Computed values

| Compound | Case | Theory | Remark | C 1s binding energy (referenced to the vacuum level of the adsorbate-free surface, calibrated to one measured line) [eV] |
|---|---|---|---|---|
| dried non-crystalline SiO2 with strained, surface-exposed Si and free OH at an areal density of 1.4 nm⁻² | C atom (bonded to 3 H and C; 0.9 Å above the adsorbate-free surface's top heavy atom) of intact adsorbed iPrOH, 0.69 nm⁻² coverage | PBEsol ΔSCF on r2SCAN+rVV10 geometries | its lab check passed, but had no case like this; one small patch, and a learned potential made the glass; the surface is metastable, as it has a lower form; at best metastable, as a reacted form is lower | 291.19 |